First-principles data

1. I-42d CuInS2(110) on Pnma SrTa2O6(001): r2SCAN+rVV10 interface separation energy 0.57 J m-2, d_min (film–substrate) 2.12 Å, interfacial dipole energy 0.47 eV
2. chalcopyrite MgGeAs2 (001)/sulvanite-type Cu3TaTe4 (100) interface: r2SCAN+rVV10 interface separation energy 0.70 J m-2, d_min (film–substrate) 2.48 Å, interfacial dipole energy 0.27 eV
3. tetragonal Ta2B (211)/trigonal PtSe2 (0001) interface: r2SCAN+rVV10 interface separation energy 1.90 J m-2, d_min (film–substrate) 2.04 Å, CPD -0.30 eV
4. hexagonal WC (11-20)/hexagonal MnTe (10-12) interface: r2SCAN+rVV10 (remark: this method failed a lab check: work of separation) interface separation energy 2.40 J m-2
5. P63/mmc Co(0001) on F-43m InAs(110): r2SCAN+rVV10 (remark: this method failed a lab check: work of separation) interface separation energy 1.86 J m-2
6. bixbyite-structured Sc2O3 (110)–Ni (111) interface: r2SCAN+rVV10 (remark: this method failed a lab check: a work of adhesion's change between two substrates) work of interfacial separation per unit area 1.41 J m-2, work of adhesion (capped at twice the metal surface energy) 1.41 J m-2, equilibrium wetting angle θeq 116 °
7. tetragonal TaO2 (100)/trigonal ZrS2 (0001) interface: r2SCAN+rVV10 (remark: this method failed a lab check: work of separation) interface separation energy 0.24 J m-2
8. cubic LaB6 (111)/cubic HfRu (111) interface: r2SCAN+rVV10 interface separation energy 2.99 J m-2, d_min (film–substrate) 2.11 Å, CPD -0.42 eV
9. TiN(001) on B-ended MgB2(0001) (aluminium diboride structure): r2SCAN+rVV10 (remark: this method failed its lab check) work of interfacial separation per unit area 2.69 J m-2, work of adhesion (capped at twice the metal surface energy) 2.69 J m-2, equilibrium wetting angle θeq 59 °
10. delafossite-structured PdCoO2 (01−12)–Al (001) interface: r2SCAN+rVV10 (remark: this method failed its lab check) work of interfacial separation per unit area 2.67 J m-2, work of adhesion (capped at twice the metal surface energy) 2.39 J m-2, equilibrium wetting angle θeq 0 °
11. Mg-terminated cubic perovskite-structured KMgF3 (001)–Cd (0001) interface: r2SCAN+rVV10 (remark: this method failed a lab check: a work of adhesion's change between two substrates) work of interfacial separation per unit area 0.37 J m-2, work of adhesion (capped at twice the metal surface energy) 0.37 J m-2, equilibrium wetting angle θeq 102 °
12. P4/nmm ZrSiSe(001) on P-3m1 TiTe2(0001): r2SCAN+rVV10 interface separation energy 0.29 J m-2, d_min (film–substrate) 3.55 Å, CPD -0.07 eV
13. R-3m MgCN2(11-20) on Pmc21 AlInN2(010) [wurtzite (10-10)]: r2SCAN+rVV10 interface separation energy 1.78 J m-2, d_min (film–substrate) 2.10 Å, interfacial dipole energy -0.85 eV
14. hexagonal WC (10-11)/hexagonal PtSb (10-10) interface: r2SCAN+rVV10 interface separation energy 2.15 J m-2, d_min (film–substrate) 2.26 Å, CPD -0.41 eV
15. monoclinic Nb2Se3 (10-1)/orthorhombic Bi2S3 (100) interface: r2SCAN+rVV10 (remark: this method failed a lab check: work of separation) interface separation energy 0.35 J m-2
16. TiO2 (100) [P4_2/mnm]/cubic GaN (100) interface: r2SCAN+rVV10 interface separation energy 3.31 J m-2, d_min (film–substrate) 1.80 Å, interfacial dipole energy -1.18 eV
17. Cmcm ZrSi(001) on F-43m SiC(110): r2SCAN+rVV10 (remark: this method failed a lab check: work of separation) interface separation energy 2.77 J m-2
18. hexagonal YGa2 (10-11)/cubic GaAs (110) interface: r2SCAN+rVV10 (remark: this method failed a lab check: work of separation) interface separation energy 1.40 J m-2
19. Au(111) on MgAl2O4(001) (spinel structure): r2SCAN+rVV10 (remark: this method failed a lab check: a work of adhesion's change between two substrates) work of interfacial separation per unit area 0.68 J m-2, work of adhesion (capped at twice the metal surface energy) 0.68 J m-2, equilibrium wetting angle θeq 116 °
20. cubic SrSe (100)/hexagonal MoSe2 (0001) interface: r2SCAN+rVV10 interface separation energy 0.35 J m-2, d_min (film–substrate) 3.44 Å, interfacial dipole energy -0.19 eV
21. Sr-terminated orthorhombic perovskite-structured SrHfO3 (010)–Na (110) interface: r2SCAN+rVV10 (remark: this method failed a lab check: a work of adhesion's change between two substrates) work of interfacial separation per unit area 0.55 J m-2, work of adhesion (capped at twice the metal surface energy) 0.53 J m-2, equilibrium wetting angle θeq 0 °
22. orthorhombic PtSi (100)/tetragonal TiGa3 (101) interface: r2SCAN+rVV10 interface separation energy 3.20 J m-2, d_min (film–substrate) 2.43 Å, CPD 0.61 eV
23. Fm-3m Al(111) on P-1 In4Sn3O12(001): r2SCAN+rVV10 (remark: this method failed a lab check: work of separation) interface separation energy 2.45 J m-2
24. P63/mmc YSF(0001) on P63/mmc MoTe2(0001): r2SCAN+rVV10 interface separation energy 0.26 J m-2, d_min (film–substrate) 3.25 Å, interfacial dipole energy 0.71 eV